Simulation summary

DFT (PBEsol) gives a neutral strontium-on-tin antisite (SrSn) in O3 Sn1 Sr1 in Imma, #74 (30 atoms per supercell) a mean outward shift of the defect site's first shell of neighbours of 0.195 Å and a largest shift of a host atom of 0.230 Å.

Measurements on RuTi (Pm-3m) find a = 3.067 Å (B2). r2SCAN meta-GGA gives B2 RuTi a lattice constant a of 3.070 Å.